Computed values

Crystal; Space group; Functional; Formation energy [eV per atom]
Ag2CuC3N3SeS2; No. 8; SevenNet-0 (machine-learned potential); 0.18
Sn3Ti2C5; No. 156; r²SCAN-L; 0.25
Cd7S2Se2Te3; C2/m; optB88-vdW; -0.50
ReTaS3Te; No. 156; rVV10; -0.49
TiNaKRbOF5; No. 44; AM05; -3.11
Ru3AlTa; No. 63; HSE06 hybrid DFT; -0.60
AlSH; No. 187; TM; -0.22
Ta4Sr2Pb3Ba3O18; No. 174; DFT (PBEsol); -2.65